Relaxed structures from a DFT study of these cases:
- C on Si's site with added F near the interface of SiO2 on the polar faces of 4H-SiC
- C on Si's site near the interface of SiO2 on the polar faces of 4H-SiC

They can include metastable forms and reference structures, such as a clean host or a free molecule. Learned potentials proposed many of the starting structures, and made any amorphous part.

A periodic cell (C92FH8O63Si119, net moment 1 μB), relaxed in HSE06:
283
Lattice="11.0972 0 0 -0.4268 11.089 0 -0.8096 0.6209 25.9901" pbc="T T T"
C 4.06 4.638 0.494
C 4.933 1.64 0.642
C 3.169 7.629 0.621
C 7.964 1.051 0.724
C 0.969 5.303 0.715
C 6.157 6.867 0.692
C 8.274 9.034 0.697
C 10.851 0.117 0.765
C 1.886 2.386 0.756
C 10.014 3.055 0.787
C 7.034 3.893 0.769
C 9.184 6.07 0.799
C 0.181 8.292 0.796
C 5.306 9.823 0.771
C 2.317 10.565 0.755
Si 3.627 2.903 1.225
Si 2.751 5.855 1.159
Si 6.598 2.18 1.342
Si 5.738 5.132 1.28
Si 7.855 7.324 1.338
Si 4.877 8.091 1.319
Si 1.894 8.822 1.334
Si 7.035 10.332 1.26
Si 1.459 0.666 1.375
Si 0.606 3.583 1.381
Si 8.738 4.322 1.385
Si -0.226 6.587 1.428
Si 9.981 9.503 1.37
Si 4.035 11.049 1.351
Si 9.633 1.369 1.494
C 3.622 2.903 3.15
C 2.75 5.845 3.108
C 6.597 2.156 3.226
C 5.731 5.113 3.178
C 7.88 7.322 3.218
C 4.88 8.076 3.199
C 1.904 8.809 3.218
C 10.001 9.525 3.248
C 7.037 10.32 3.176
C 4.037 11.043 3.227
C 1.469 0.673 3.252
C 9.604 1.393 3.327
C 0.619 3.612 3.257
C 8.738 4.36 3.256
C -0.22 6.574 3.279
Si 6.174 0.434 3.846
Si 3.186 1.184 3.842
Si 5.311 3.389 3.828
Si 2.343 4.127 3.808
Si 7.44 5.598 3.838
Si 4.449 6.341 3.796
Si 1.498 7.074 3.835
Si 6.598 8.577 3.809
Si 3.606 9.313 3.839
Si 0.212 1.9 3.914
Si 8.3 2.637 3.882
Si 10.446 4.848 3.884
Si 9.585 7.808 3.873
Si 0.619 10.031 3.865
Si 8.729 10.755 3.887
C 6.174 0.422 5.737
C 3.186 1.178 5.742
C 5.315 3.38 5.726
C 2.345 4.124 5.717
C 7.445 5.6 5.727
C 4.455 6.341 5.691
C 1.496 7.075 5.729
C 6.6 8.572 5.699
C 3.607 9.312 5.724
C 0.203 1.902 5.788
C 8.299 2.637 5.763
C 10.445 4.854 5.762
C 9.592 7.812 5.753
C 0.622 10.036 5.757
C 8.731 10.76 5.766
Si 5.73 5.111 6.33
Si 7.871 7.334 6.332
Si 4.889 8.071 6.304
Si 1.486 0.672 6.39
Si 9.581 1.4 6.378
Si 6.589 2.142 6.368
Si 3.617 2.894 6.373
Si 0.643 3.633 6.371
Si 8.729 4.368 6.364
Si 2.766 5.842 6.352
Si -0.213 6.583 6.36
Si 1.909 8.805 6.357
Si 10.016 9.535 6.387
Si 7.023 10.282 6.369
Si 4.038 11.031 6.361
C 8.731 4.369 8.243
C 5.728 5.114 8.208
C 2.764 5.839 8.244
C -0.21 6.589 8.24
C 7.87 7.343 8.204
C 4.893 8.068 8.17
C 1.912 8.806 8.241
C 1.486 0.674 8.279
C 9.578 1.397 8.252
C 6.586 2.133 8.255
C 3.621 2.886 8.274
C 0.648 3.636 8.251
C 10.02 9.539 8.275
C 7.024 10.284 8.257
C 4.038 11.024 8.254
Si 10.04 3.116 8.843
Si 6.989 3.873 8.829
Si 9.157 6.13 8.819
Si 6.163 6.843 8.805
Si 3.204 7.572 8.824
Si 5.313 9.775 8.842
Si 7.873 0.915 8.909
Si 4.889 1.644 8.929
Si 1.915 2.407 8.912
Si 4.041 4.612 8.897
Si 1.062 5.358 8.897
Si 0.217 8.306 8.89
Si 8.3 9.05 8.888
Si 2.341 10.524 8.896
Si -0.658 11.274 8.896
C 10.048 3.111 10.704
C 6.961 3.897 10.686
C 9.122 6.158 10.675
C 6.037 6.967 10.685
C 3.385 7.62 10.703
C 5.273 9.589 10.73
C 7.852 0.895 10.825
C 1.913 2.417 10.815
C 4.046 4.596 10.809
C 1.083 5.382 10.807
C 0.259 8.298 10.785
C 8.318 9.054 10.787
C 2.334 10.53 10.788
C -0.661 11.284 10.783
C 4.893 1.599 10.861
C 4.901 8.052 11.01
Si 8.722 4.379 11.09
Si 1.479 0.683 11.394
Si 9.582 1.424 11.445
Si 6.601 2.172 11.44
Si 0.62 3.642 11.446
Si 5.734 5.169 11.394
Si 2.836 5.885 11.436
Si -0.255 6.581 11.387
Si 7.816 7.352 11.401
Si 1.995 8.802 11.416
Si 10.046 9.547 11.376
Si 3.611 2.882 11.489
Si 6.993 10.213 11.451
Si 4.032 10.914 11.48
F 4.902 8.023 12.389
C 8.736 4.36 12.813
C 1.488 0.684 13.247
C 10.031 9.563 13.233
C 5.807 5.142 13.307
C 2.822 5.895 13.349
C -0.277 6.542 13.282
C 7.869 7.302 13.335
C 1.94 8.794 13.316
C 9.592 1.462 13.415
C 6.629 2.187 13.359
C 3.593 2.925 13.445
C 0.578 3.641 13.397
C 7.01 10.255 13.374
C 4.03 10.953 13.423
Si 10.201 4.803 13.834
Si 7.643 5.453 13.811
Si 9.613 7.83 13.838
Si 3.172 1.147 13.947
Si 8.363 2.892 13.861
Si 5.358 3.417 13.949
Si 1.437 7.074 13.892
Si 0.63 10.048 13.858
Si 8.752 10.782 13.922
Si 6.171 0.439 13.978
Si 0.241 1.882 13.987
Si 2.266 4.216 14.026
Si 4.547 6.298 14.123
Si 6.706 8.55 14.22
Si 3.516 9.26 14.299
C 4.937 8.087 14.433
C 8.735 4.408 15.13
H 1.296 7.104 15.344
O 9.702 7.986 15.468
O 0.614 10.235 15.496
O 6.061 0.484 15.596
O 2.958 1.012 15.576
O 0.458 1.673 15.649
O 5.538 3.468 15.592
O 2.014 4.48 15.646
O 8.866 10.565 15.558
O 4.649 5.866 15.693
O 7.223 8.608 15.784
O 3.002 9.118 15.876
Si 1.537 0.525 16.21
H 8.726 4.439 16.215
Si 8.727 9.068 16.192
Si 5.143 4.653 16.612
H 10.41 1.799 17.066
Si 2.407 5.061 17.118
Si 6.207 0.821 17.158
O 2.473 6.68 17.161
Si 2.973 8.228 17.243
O 7.472 1.806 17.331
O 3.821 4.346 17.489
O 6.237 5.066 17.714
O 4.906 1.592 17.76
O 4.493 8.232 17.79
O 9.001 8.997 17.758
O 1.264 11.404 17.803
O 10.043 1.582 17.931
O 6.003 10.479 17.887
O 1.466 4.518 18.322
O 1.957 8.942 18.279
Si 8.634 2.181 18.389
O 8.736 3.802 18.535
Si 5.569 9.1 18.612
O 8.95 6.51 18.73
Si 8.444 8.039 18.937
O 6.833 8.144 18.913
Si 1.441 10.292 19.002
Si 4.517 2.22 19.209
Si 5.857 5.001 19.324
O 2.938 2.533 19.361
Si 8.696 5.101 19.501
O 5.386 3.495 19.634
Si 1.845 3.673 19.668
H 4.848 5.985 19.709
O 0.018 10.123 19.727
O 8.205 1.466 19.776
O 4.881 9.507 20.007
O 0.484 2.995 20.222
O 7.222 5.236 20.156
O 2.509 10.629 20.194
O 4.973 1.098 20.263
O 9.016 8.624 20.317
O 9.786 4.89 20.667
Si 4.064 10.716 20.677
O 2.4 4.656 20.863
Si 10.055 9.727 20.874
Si 8.651 1.196 21.297
Si -0.541 3.622 21.316
O 9.212 11.004 21.388
O 9.492 2.506 21.759
O 1.049 6.712 21.759
O -0.249 9.031 22.102
O 7.313 0.97 22.196
Si 1.643 5.256 22.168
O 4.521 10.654 22.23
O 0.401 4.236 22.504
Si 0.192 7.642 22.767
Si 5.612 11.529 23.062
O 9.97 6.796 23.215
O 2.538 5.506 23.494
O 5.205 1.563 23.835
O 1.147 7.919 24.05
O 8.83 4.463 24.113
O 4.117 3.706 24.224
O 9.759 2.035 24.329
O 5.077 6 24.306
O 3.934 8.191 24.271
O 6.674 8.257 24.283
O 2.378 10.123 24.335
O 8.714 10.379 24.348
O 6.174 10.667 24.294
O -0.002 11.252 24.338
O 2.616 1.594 24.372
Si 9.589 5.877 24.478
Si 3.68 5.181 24.597
Si 4.07 2.212 24.75
Si 5.317 7.522 24.817
Si 2.44 8.569 24.765
Si 7.316 9.68 24.834
Si 1.497 11.328 24.904
Si 9.632 11.632 24.894
Si 8.797 3.125 25.055
O 7.445 2.151 25.34
O -0.101 5.667 25.297
O 8.55 6.763 25.358
H 0.993 3.016 25.652
H 6.258 4.501 25.665
H -0.65 8.868 25.693
H 4.466 10.456 25.669

A periodic cell (C92FH8O63Si119, charge -1), relaxed in HSE06:
283
Lattice="11.0972 0 0 -0.4268 11.089 0 -0.8096 0.6209 25.9901" pbc="T T T"
C 4.059 4.639 0.492
C 4.933 1.64 0.639
C 3.168 7.629 0.62
C 7.964 1.052 0.722
C 0.968 5.303 0.714
C 6.156 6.866 0.69
C 8.273 9.034 0.694
C 10.85 0.117 0.763
C 1.886 2.386 0.754
C 10.014 3.055 0.785
C 7.034 3.894 0.766
C 9.183 6.07 0.797
C 0.181 8.292 0.794
C 5.305 9.823 0.768
C 2.317 10.565 0.753
Si 3.627 2.903 1.226
Si 2.75 5.855 1.16
Si 6.597 2.18 1.343
Si 5.737 5.132 1.28
Si 7.854 7.324 1.338
Si 4.876 8.091 1.318
Si 1.893 8.822 1.334
Si 7.034 10.332 1.26
Si 1.459 0.667 1.376
Si 0.606 3.583 1.382
Si 8.737 4.322 1.385
Si -0.227 6.587 1.427
Si 9.98 9.503 1.369
Si 4.035 11.049 1.351
Si 9.633 1.369 1.494
C 3.622 2.902 3.147
C 2.749 5.844 3.106
C 1.469 0.673 3.25
C 6.597 2.156 3.224
C 5.73 5.112 3.175
C 7.879 7.321 3.215
C 4.879 8.076 3.195
C 1.903 8.809 3.215
C 10 9.525 3.245
C 7.037 10.32 3.173
C 4.037 11.043 3.224
C 9.603 1.393 3.325
C 0.619 3.612 3.255
C 8.737 4.359 3.253
C -0.221 6.574 3.276
Si 6.174 0.434 3.848
Si 3.186 1.184 3.843
Si 5.311 3.389 3.829
Si 2.342 4.127 3.809
Si 7.439 5.598 3.839
Si 4.449 6.341 3.797
Si 1.498 7.074 3.836
Si 6.598 8.577 3.809
Si 3.606 9.313 3.84
Si 0.211 1.899 3.916
Si 8.299 2.637 3.885
Si 10.446 4.848 3.885
Si 9.585 7.808 3.874
Si 0.618 10.031 3.867
Si 8.729 10.755 3.888
C 6.175 0.422 5.735
C 3.185 1.178 5.739
C 5.315 3.379 5.723
C 2.345 4.123 5.713
C 7.445 5.6 5.724
C 4.455 6.34 5.687
C 1.496 7.075 5.726
C 9.592 7.812 5.75
C 6.6 8.572 5.695
C 3.607 9.312 5.72
C 0.203 1.901 5.786
C 8.299 2.637 5.761
C 10.445 4.853 5.76
C 0.621 10.036 5.753
C 8.732 10.759 5.762
Si 5.73 5.111 6.333
Si 7.872 7.335 6.335
Si 4.889 8.07 6.306
Si 1.486 0.672 6.394
Si 9.581 1.4 6.382
Si 6.589 2.141 6.373
Si 3.617 2.894 6.377
Si 0.643 3.633 6.375
Si 8.729 4.368 6.368
Si 2.766 5.841 6.355
Si -0.213 6.583 6.364
Si 1.909 8.806 6.359
Si 10.015 9.535 6.392
Si 7.024 10.281 6.372
Si 4.037 11.031 6.364
C 0.649 3.635 8.248
C 8.731 4.369 8.241
C 5.728 5.112 8.204
C 2.764 5.837 8.239
C -0.21 6.589 8.238
C 7.871 7.343 8.199
C 4.894 8.067 8.164
C 1.911 8.806 8.235
C 4.038 11.025 8.249
C 1.488 0.673 8.278
C 9.578 1.397 8.251
C 6.586 2.132 8.255
C 3.622 2.887 8.273
C 10.019 9.538 8.274
C 7.025 10.284 8.252
Si 10.041 3.116 8.847
Si 6.988 3.873 8.834
Si 9.157 6.131 8.825
Si 6.165 6.841 8.808
Si 3.202 7.571 8.823
Si 5.314 9.777 8.843
Si 7.873 0.913 8.915
Si 4.888 1.643 8.936
Si 1.916 2.406 8.918
Si 4.043 4.613 8.905
Si 1.063 5.357 8.901
Si 0.218 8.306 8.895
Si 8.299 9.049 8.895
Si 2.343 10.522 8.903
Si -0.657 11.273 8.901
C 10.049 3.11 10.702
C 6.961 3.898 10.686
C 9.121 6.159 10.675
C 6.04 6.964 10.675
C 3.381 7.618 10.688
C 5.274 9.593 10.716
C 7.853 0.892 10.824
C 1.915 2.416 10.814
C 4.048 4.598 10.811
C 1.083 5.381 10.804
C 0.26 8.298 10.784
C 8.315 9.052 10.789
C 2.337 10.527 10.789
C -0.658 11.283 10.782
C 4.893 1.599 10.86
C 4.899 8.052 10.993
Si 8.721 4.38 11.093
Si 1.483 0.68 11.4
Si 9.583 1.422 11.449
Si 6.603 2.171 11.443
Si 5.735 5.175 11.413
Si 2.837 5.89 11.447
Si -0.255 6.58 11.391
Si 7.81 7.352 11.421
Si 2 8.797 11.431
Si 10.044 9.545 11.38
Si 3.614 2.884 11.497
Si 0.621 3.643 11.451
Si 6.988 10.207 11.469
Si 4.038 10.908 11.493
F 4.898 8.031 12.351
C 8.739 4.359 12.813
C 1.492 0.682 13.248
C 10.031 9.563 13.229
C 5.808 5.147 13.323
C 2.822 5.899 13.345
C -0.278 6.541 13.279
C 1.947 8.793 13.325
C 9.597 1.461 13.411
C 6.633 2.185 13.35
C 3.596 2.925 13.447
C 0.583 3.64 13.394
C 7.866 7.303 13.351
C 7.009 10.248 13.387
C 4.035 10.946 13.428
Si 10.205 4.803 13.83
Si 7.642 5.457 13.81
Si 9.607 7.828 13.838
Si 3.183 1.138 13.947
Si 8.365 2.89 13.855
Si 5.364 3.419 13.948
Si 1.442 7.074 13.888
Si 0.638 10.039 13.858
Si 8.746 10.777 13.919
Si 6.173 0.433 13.973
Si 0.246 1.881 13.987
Si 2.275 4.227 14.026
Si 4.554 6.361 14.159
Si 6.634 8.525 14.268
Si 3.572 9.204 14.336
C 4.936 8.069 14.543
C 8.741 4.403 15.126
H 1.293 7.089 15.34
O 9.744 7.997 15.465
O 0.585 10.246 15.491
O 6.065 0.504 15.593
O 2.957 1.02 15.577
O 5.57 3.399 15.596
O 1.991 4.465 15.65
O 8.891 10.584 15.556
O 0.459 1.678 15.651
O 4.523 5.703 15.658
O 7.274 8.617 15.798
O 2.92 9.164 15.893
Si 1.539 0.521 16.202
H 8.735 4.432 16.211
Si 8.765 9.081 16.181
Si 5.119 4.575 16.599
Si 6.207 0.836 17.149
H 10.409 1.785 17.052
Si 2.426 5.053 17.105
O 2.498 6.669 17.17
Si 2.969 8.235 17.223
O 7.47 1.824 17.336
O 3.809 4.276 17.507
O 6.216 5.037 17.689
O 4.908 1.602 17.772
O 4.473 8.259 17.813
O 9.049 9.012 17.754
O 1.27 11.393 17.799
O 10.047 1.595 17.928
O 6.01 10.501 17.886
O 1.473 4.526 18.32
O 1.938 8.911 18.291
Si 8.638 2.192 18.382
O 8.743 3.812 18.538
Si 5.579 9.114 18.594
O 8.96 6.522 18.727
Si 8.459 8.057 18.914
O 6.849 8.16 18.884
Si 1.45 10.277 18.99
Si 4.509 2.23 19.216
Si 5.84 5.006 19.296
O 2.927 2.524 19.389
Si 8.687 5.117 19.493
O 5.371 3.508 19.654
Si 1.841 3.681 19.66
H 4.836 5.999 19.672
O 0.033 10.139 19.743
O 8.214 1.478 19.775
O 4.934 9.526 20.016
O 7.205 5.256 20.129
O 0.472 3.017 20.218
O 2.532 10.614 20.177
O 4.973 1.112 20.275
O 9.019 8.635 20.308
O 9.759 4.904 20.679
Si 4.081 10.717 20.666
O 2.396 4.659 20.866
Si 10.058 9.735 20.868
Si 8.654 1.203 21.293
Si -0.554 3.637 21.312
O 9.214 11.011 21.392
O 9.491 2.513 21.765
O 1.048 6.72 21.761
O -0.259 9.037 22.107
O 7.316 0.976 22.195
Si 1.638 5.261 22.165
O 4.519 10.657 22.23
O 0.39 4.249 22.504
Si 0.187 7.648 22.765
Si 5.612 11.531 23.054
O 9.967 6.799 23.215
O 2.532 5.508 23.495
O 5.208 1.565 23.836
O 8.828 4.464 24.112
O 1.141 7.922 24.05
O 4.114 3.706 24.222
O 9.761 2.036 24.33
O 5.073 6.001 24.304
O 3.931 8.191 24.269
O 6.671 8.258 24.281
O 2.378 10.123 24.335
O 8.714 10.379 24.347
O 6.175 10.67 24.289
O -0.002 11.253 24.337
O 2.617 1.593 24.371
Si 9.589 5.878 24.476
Si 3.676 5.182 24.595
Si 4.071 2.212 24.748
Si 5.315 7.522 24.816
Si 2.437 8.57 24.764
Si 7.314 9.682 24.832
Si 1.497 11.329 24.904
Si 9.632 11.632 24.893
Si 8.797 3.126 25.054
O 7.446 2.152 25.338
O -0.102 5.667 25.295
O 8.548 6.762 25.355
H 0.992 3.016 25.65
H 6.258 4.5 25.663
H -0.65 8.868 25.69
H 4.467 10.457 25.666

A periodic cell (C92FH8O63Si119, charge -1), relaxed in HSE06:
283
Lattice="11.0972 0 0 -0.4268 11.089 0 -0.8096 0.6209 25.9901" pbc="T T T"
C 4.051 4.624 0.527
C 3.157 7.615 0.65
C 4.93 1.622 0.673
C 6.145 6.853 0.729
C 8.261 9.025 0.722
C 10.844 0.103 0.793
C 7.957 1.038 0.761
C 1.882 2.37 0.789
C 10.008 3.041 0.818
C 7.024 3.881 0.806
C 0.963 5.291 0.751
C 9.177 6.059 0.829
C 0.174 8.281 0.833
C 5.299 9.806 0.806
C 2.311 10.551 0.788
Si 2.745 5.842 1.202
Si 3.622 2.887 1.264
Si 5.727 5.119 1.323
Si 7.026 10.316 1.304
Si 1.453 0.651 1.412
Si 6.59 2.166 1.383
Si 0.602 3.569 1.415
Si 8.73 4.311 1.418
Si 7.845 7.313 1.374
Si 4.867 8.076 1.361
Si 1.887 8.809 1.374
Si 9.972 9.49 1.405
Si 4.028 11.032 1.391
Si 9.626 1.354 1.528
Si -0.234 6.576 1.466
C 2.747 5.834 3.149
C 3.617 2.888 3.188
C 5.721 5.102 3.22
C 4.871 8.061 3.242
C 7.026 10.299 3.217
C 1.463 0.656 3.285
C 6.586 2.14 3.264
C 0.616 3.598 3.287
C 8.729 4.347 3.285
C -0.228 6.562 3.315
C 7.868 7.308 3.254
C 1.9 8.795 3.257
C 9.99 9.509 3.284
C 4.029 11.023 3.266
C 9.596 1.374 3.357
Si 2.338 4.118 3.849
Si 6.164 0.415 3.89
Si 3.18 1.168 3.884
Si 0.205 1.884 3.945
Si 8.293 2.621 3.913
Si 5.306 3.38 3.875
Si 10.441 4.833 3.914
Si 7.431 5.585 3.883
Si 4.445 6.331 3.857
Si 1.493 7.062 3.878
Si 9.57 7.791 3.919
Si 6.585 8.558 3.868
Si 3.602 9.294 3.898
Si 0.611 10.014 3.907
Si 8.716 10.737 3.928
C 6.163 0.4 5.774
C 3.18 1.163 5.779
C 0.195 1.886 5.81
C 8.292 2.618 5.783
C 5.312 3.378 5.772
C 2.344 4.122 5.755
C 10.442 4.837 5.782
C 7.439 5.583 5.77
C 4.455 6.333 5.757
C 1.492 7.063 5.766
C 9.569 7.791 5.799
C 6.584 8.548 5.765
C 3.607 9.288 5.789
C 0.613 10.016 5.794
C 8.709 10.738 5.803
Si 1.475 0.658 6.422
Si 9.571 1.379 6.404
Si 6.581 2.122 6.394
Si 3.611 2.885 6.409
Si 0.64 3.619 6.397
Si 8.728 4.346 6.387
Si 5.733 5.111 6.412
Si 2.765 5.843 6.419
Si -0.218 6.566 6.387
Si 7.848 7.308 6.415
Si 4.886 8.05 6.418
Si 1.904 8.787 6.418
Si 9.999 9.517 6.423
Si 6.999 10.258 6.436
Si 4.032 11.013 6.422
C 8.741 4.337 8.25
C -0.208 6.569 8.247
C 1.468 0.666 8.299
C 9.567 1.371 8.266
C 6.579 2.105 8.259
C 3.614 2.882 8.294
C 0.651 3.622 8.264
C 5.74 5.117 8.303
C 2.773 5.853 8.314
C 7.84 7.304 8.298
C 4.89 8.047 8.308
C 1.904 8.792 8.297
C 9.998 9.52 8.294
C 6.988 10.25 8.327
C 4.026 11.009 8.308
Si 7.008 3.829 8.84
Si 9.172 6.09 8.838
Si 7.862 0.888 8.931
Si 1.913 2.394 8.935
Si 10.05 3.083 8.853
Si 4.044 4.603 8.944
Si 1.067 5.343 8.92
Si 0.191 8.288 8.909
Si 8.285 9.019 8.939
Si 2.317 10.523 8.933
Si -0.672 11.249 8.919
Si 4.881 1.644 8.952
Si 3.207 7.594 8.984
Si 5.266 9.747 8.997
Si 6.137 6.844 9.051
C 10.086 3.049 10.703
C 7.044 3.763 10.668
C 9.223 6.06 10.668
C 7.854 0.843 10.824
C 1.922 2.403 10.831
C 4.077 4.609 10.832
C 1.113 5.351 10.812
C 0.173 8.28 10.78
C 8.281 8.99 10.817
C 2.296 10.541 10.807
C -0.676 11.247 10.8
C 4.88 1.655 10.862
C 3.262 7.699 10.892
C 5.163 9.683 10.907
C 6.219 6.763 11.029
Si 8.775 4.303 11.088
Si 1.457 0.675 11.415
Si 5.852 4.983 11.385
Si 2.839 5.907 11.439
Si -0.214 6.537 11.395
Si 7.968 7.22 11.427
Si 1.861 8.817 11.416
Si 9.995 9.515 11.399
Si 6.945 10.18 11.444
Si 9.576 1.379 11.451
Si 6.618 2.105 11.454
Si 3.614 2.905 11.505
Si 0.637 3.619 11.452
Si 3.99 11.011 11.486
C 4.42 8.478 11.731
C 5.438 7.524 12.289
C 8.803 4.267 12.806
C 5.93 4.901 13.224
C 1.469 0.672 13.268
C 2.855 5.875 13.32
C -0.213 6.486 13.284
C 8.044 7.164 13.293
C 1.803 8.802 13.268
C 10.007 9.525 13.256
C 7.01 10.215 13.301
C 9.593 1.403 13.415
C 6.654 2.102 13.385
C 0.608 3.611 13.393
C 3.998 11.044 13.382
C 3.599 2.922 13.463
Si 4.711 6.204 13.613
Si 10.244 4.753 13.83
Si 7.712 5.359 13.775
Si 6.7 8.398 13.772
Si 3.502 9.292 13.848
Si 6.176 0.37 13.946
Si 8.39 2.823 13.863
Si 1.475 7.066 13.87
Si 9.681 7.762 13.859
Si 0.584 10.045 13.895
Si 8.712 10.722 13.907
Si 3.146 1.166 13.966
Si 0.226 1.866 13.979
Si 5.388 3.334 13.965
Si 2.289 4.216 14.02
F 5.033 8.71 14.455
C 8.773 4.343 15.12
O 4.949 6.245 15.29
H 1.299 7.108 15.307
O 7.115 8.414 15.444
O 9.681 7.932 15.486
O 3.07 9.033 15.528
O 0.593 10.256 15.534
O 8.723 10.472 15.535
O 6.074 0.42 15.564
O 2.918 1.054 15.594
O 0.401 1.696 15.647
O 5.521 3.65 15.582
O 1.999 4.533 15.627
Si 8.523 8.933 16.055
Si 1.491 0.573 16.21
H 8.752 4.391 16.204
Si 5.241 5.044 16.363
Si 2.422 5.241 17.03
O 2.418 6.847 17.036
Si 3.013 8.363 16.992
Si 6.225 0.758 17.112
H 10.368 1.767 17.063
O 7.425 1.816 17.311
O 3.936 4.766 17.279
O 6.308 5.382 17.537
O 4.509 8.318 17.622
O 8.718 8.921 17.64
O 4.865 1.433 17.699
O 1.602 0.453 17.817
O 9.993 1.563 17.931
O 6.121 10.447 17.861
O 2.072 9.161 18.054
O 1.571 4.684 18.292
Si 8.587 2.179 18.368
O 8.709 3.799 18.503
Si 5.544 9.107 18.56
O 8.928 6.5 18.711
Si 8.338 8.002 18.895
Si 1.453 10.367 18.923
O 6.721 8.083 18.997
Si 4.55 2.247 19.063
Si 5.859 5.087 19.106
O 2.998 2.671 19.209
O 5.486 3.523 19.248
Si 8.657 5.094 19.471
Si 1.905 3.781 19.601
H 4.795 5.963 19.587
O 0.055 10.033 19.66
O 8.165 1.489 19.773
O 4.798 9.593 19.901
O 0.528 3.098 20.118
O 7.161 5.254 20.063
O 2.482 10.735 20.147
O 4.949 1.224 20.244
O 8.99 8.631 20.223
Si 4.046 10.818 20.612
O 9.726 4.869 20.659
Si 10.059 9.69 20.793
O 2.455 4.685 20.863
Si 8.677 1.183 21.266
Si -0.514 3.628 21.252
O 9.229 10.981 21.308
O 9.582 2.459 21.71
O 1.059 6.706 21.77
O -0.287 8.991 22.052
O 7.357 0.978 22.209
Si 1.666 5.253 22.165
O 4.539 10.715 22.158
O 0.421 4.226 22.454
Si 0.182 7.634 22.763
Si 5.627 11.54 23.044
O 9.974 6.775 23.235
O 2.534 5.486 23.514
O 5.213 1.554 23.849
O 1.133 7.935 24.047
O 8.833 4.452 24.145
O 9.747 2.021 24.348
O 4.115 3.69 24.258
O 5.066 5.987 24.341
O 3.922 8.174 24.3
O 6.663 8.239 24.323
O 6.163 10.64 24.263
O 2.621 1.577 24.401
O 2.381 10.115 24.368
O 8.704 10.369 24.374
O -0.006 11.242 24.369
Si 9.592 5.868 24.508
Si 3.67 5.165 24.629
Si 4.078 2.192 24.777
Si 2.427 8.559 24.791
Si 5.304 7.507 24.855
Si 7.3 9.673 24.855
Si 1.494 11.317 24.939
Si 9.625 11.62 24.922
Si 8.792 3.111 25.086
O -0.098 5.666 25.327
O 7.44 2.135 25.374
O 8.552 6.754 25.387
H 0.992 2.999 25.685
H 6.243 4.487 25.703
H -0.653 8.856 25.729
H 4.462 10.44 25.703
